{"formula": "MgPd2Sb", "sg": "Fm-3m", "xc": "PBEsol+SOC", "critical temperature Tc (Coulomb pseudopotential μ* = 0.10) [K]": 2.6, "critical temperature Tc (Coulomb pseudopotential μ* = 0.16) [K]": 1.3}
{"formula": "HfCuSiAs", "sg": "P4/nmm", "xc": "PBEsol+SOC", "critical temperature Tc (Coulomb pseudopotential μ* = 0.10) [K]": 0.00, "critical temperature Tc (Coulomb pseudopotential μ* = 0.16) [K]": 0.00}
{"formula": "L12 Pd3Y", "sg": "Pm-3m", "xc": "r2SCAN meta-GGA", "critical temperature Tc (Coulomb pseudopotential μ* = 0.10) [K]": 0.00, "critical temperature Tc (Coulomb pseudopotential μ* = 0.16) [K]": 0.00}
{"formula": "NbPZr", "sg": "Pnma", "xc": "r2SCAN meta-GGA", "critical temperature Tc (Coulomb pseudopotential μ* = 0.10) [K]": 0.59, "critical temperature Tc (Coulomb pseudopotential μ* = 0.16) [K]": 0.00}
{"formula": "Ca2Pt3Si", "sg": "R-3m", "xc": "r2SCAN meta-GGA", "critical temperature Tc (Coulomb pseudopotential μ* = 0.10) [K]": 1.5, "critical temperature Tc (Coulomb pseudopotential μ* = 0.16) [K]": 0.38}
{"formula": "C49 HfSi2", "sg": "Cmcm", "xc": "r2SCAN meta-GGA", "critical temperature Tc (Coulomb pseudopotential μ* = 0.10) [K]": 0.00, "critical temperature Tc (Coulomb pseudopotential μ* = 0.16) [K]": 0.00}
{"formula": "MgNi3Si6", "sg": "R-3m", "xc": "r2SCAN meta-GGA", "critical temperature Tc (Coulomb pseudopotential μ* = 0.10) [K]": 0.00, "critical temperature Tc (Coulomb pseudopotential μ* = 0.16) [K]": 0.00}
{"formula": "AgCaMg", "sg": "Pnma", "xc": "r2SCAN meta-GGA", "critical temperature Tc (Coulomb pseudopotential μ* = 0.10) [K]": 0.00, "critical temperature Tc (Coulomb pseudopotential μ* = 0.16) [K]": 0.00}
{"formula": "CrB-type VB", "sg": "Cmcm", "xc": "r2SCAN meta-GGA", "critical temperature Tc (Coulomb pseudopotential μ* = 0.10) [K]": 0.00, "critical temperature Tc (Coulomb pseudopotential μ* = 0.16) [K]": 0.00}
{"formula": "Sc6Se5Si", "sg": "C2/m", "xc": "r2SCAN meta-GGA", "critical temperature Tc (Coulomb pseudopotential μ* = 0.10) [K]": 0.00, "critical temperature Tc (Coulomb pseudopotential μ* = 0.16) [K]": 0.00}
{"formula": "rhombohedral CNi3", "xc": "r2SCAN meta-GGA", "critical temperature Tc (Coulomb pseudopotential μ* = 0.10) [K]": 0.43, "critical temperature Tc (Coulomb pseudopotential μ* = 0.16) [K]": 0.00}
{"formula": "MgRu2Sc3", "sg": "P4/mmm", "xc": "r2SCAN meta-GGA", "critical temperature Tc (Coulomb pseudopotential μ* = 0.10) [K]": 0.00, "critical temperature Tc (Coulomb pseudopotential μ* = 0.16) [K]": 0.00}
{"formula": "Ag2Pd", "sg": "C2/m", "xc": "r2SCAN meta-GGA", "critical temperature Tc (Coulomb pseudopotential μ* = 0.10) [K]": 0.00, "critical temperature Tc (Coulomb pseudopotential μ* = 0.16) [K]": 0.00}
{"formula": "Pt2W", "sg": "Immm", "xc": "PBEsol+SOC", "critical temperature Tc (Coulomb pseudopotential μ* = 0.10) [K]": 1.0, "critical temperature Tc (Coulomb pseudopotential μ* = 0.16) [K]": 0.18}
{"formula": "GaLaPd", "sg": "Pnma", "xc": "r2SCAN meta-GGA", "critical temperature Tc (Coulomb pseudopotential μ* = 0.10) [K]": 1.8, "critical temperature Tc (Coulomb pseudopotential μ* = 0.16) [K]": 0.74}
{"formula": "Au4CaMg2", "sg": "I4/mmm", "xc": "PBEsol+SOC", "critical temperature Tc (Coulomb pseudopotential μ* = 0.10) [K]": 0.00, "critical temperature Tc (Coulomb pseudopotential μ* = 0.16) [K]": 0.00}
{"formula": "LaPPd", "sg": "P6_3/mmc", "xc": "r2SCAN meta-GGA", "critical temperature Tc (Coulomb pseudopotential μ* = 0.10) [K]": 0.00, "critical temperature Tc (Coulomb pseudopotential μ* = 0.16) [K]": 0.00}
{"formula": "Al3LaPd2", "sg": "P6/mmm", "xc": "r2SCAN meta-GGA", "critical temperature Tc (Coulomb pseudopotential μ* = 0.10) [K]": 1.1, "critical temperature Tc (Coulomb pseudopotential μ* = 0.16) [K]": 0.21}
{"formula": "Ge2Pd2Y", "sg": "I4/mmm", "xc": "r2SCAN meta-GGA", "critical temperature Tc (Coulomb pseudopotential μ* = 0.10) [K]": 1.6, "critical temperature Tc (Coulomb pseudopotential μ* = 0.16) [K]": 0.51}
{"formula": "Ca3Pd2Ga2", "sg": "Pbcm", "xc": "DFT (PBEsol)", "critical temperature Tc (Coulomb pseudopotential μ* = 0.10) [K]": 0.00, "critical temperature Tc (Coulomb pseudopotential μ* = 0.16) [K]": 0.00}
{"formula": "Ga3Zr2", "sg": "Fdd2", "xc": "r2SCAN meta-GGA", "critical temperature Tc (Coulomb pseudopotential μ* = 0.10) [K]": 0.40, "critical temperature Tc (Coulomb pseudopotential μ* = 0.16) [K]": 0.00}
{"formula": "TiW3", "sg": "Immm", "xc": "r2SCAN meta-GGA", "critical temperature Tc (Coulomb pseudopotential μ* = 0.10) [K]": 0.50, "critical temperature Tc (Coulomb pseudopotential μ* = 0.16) [K]": 0.00}
{"formula": "D03 Ta3W", "sg": "Fm-3m", "xc": "PBEsol+SOC", "critical temperature Tc (Coulomb pseudopotential μ* = 0.10) [K]": 3.4, "critical temperature Tc (Coulomb pseudopotential μ* = 0.16) [K]": 1.4}
{"formula": "InS4Sc6", "sg": "Cmcm", "xc": "r2SCAN meta-GGA", "critical temperature Tc (Coulomb pseudopotential μ* = 0.10) [K]": 0.51, "critical temperature Tc (Coulomb pseudopotential μ* = 0.16) [K]": 0.00}
{"formula": "ScSi", "sg": "Pnma", "xc": "r2SCAN meta-GGA", "critical temperature Tc (Coulomb pseudopotential μ* = 0.10) [K]": 0.00, "critical temperature Tc (Coulomb pseudopotential μ* = 0.16) [K]": 0.00}
{"formula": "Al3Si2Y2", "sg": "C2/m", "xc": "r2SCAN meta-GGA", "critical temperature Tc (Coulomb pseudopotential μ* = 0.10) [K]": 0.00, "critical temperature Tc (Coulomb pseudopotential μ* = 0.16) [K]": 0.00}
{"formula": "AsS5Sc5", "sg": "C2/m", "xc": "r2SCAN meta-GGA", "critical temperature Tc (Coulomb pseudopotential μ* = 0.10) [K]": 0.00, "critical temperature Tc (Coulomb pseudopotential μ* = 0.16) [K]": 0.00}
{"formula": "OSc", "sg": "Pmmn", "xc": "r2SCAN meta-GGA", "critical temperature Tc (Coulomb pseudopotential μ* = 0.10) [K]": 0.00, "critical temperature Tc (Coulomb pseudopotential μ* = 0.16) [K]": 0.00}
{"formula": "Ni2HfGa", "sg": "Fm-3m", "xc": "PBEsol+SOC", "critical temperature Tc (Coulomb pseudopotential μ* = 0.10) [K]": 5.2, "critical temperature Tc (Coulomb pseudopotential μ* = 0.16) [K]": 3.2}
{"formula": "Ga5NiY", "sg": "P4/mmm", "xc": "r2SCAN meta-GGA", "critical temperature Tc (Coulomb pseudopotential μ* = 0.10) [K]": 1.5, "critical temperature Tc (Coulomb pseudopotential μ* = 0.16) [K]": 0.40}
{"formula": "Cu2ZnZr", "sg": "Fm-3m", "xc": "r2SCAN meta-GGA", "critical temperature Tc (Coulomb pseudopotential μ* = 0.10) [K]": 0.16, "critical temperature Tc (Coulomb pseudopotential μ* = 0.16) [K]": 0.00}
{"formula": "Ca2GaNi", "sg": "R3m", "xc": "r2SCAN meta-GGA", "critical temperature Tc (Coulomb pseudopotential μ* = 0.10) [K]": 1.6, "critical temperature Tc (Coulomb pseudopotential μ* = 0.16) [K]": 0.59}